Simulation summary

Cd2SnGePSb3 (P1, #1)
functional: HSE06
remark: doubtful: it includes the strain energy of another functional's geometry
mixing enthalpy with respect to C2 Cd2Sn2PSb3 and C2 Cd2Ge2PSb3: 3.640 meV per atom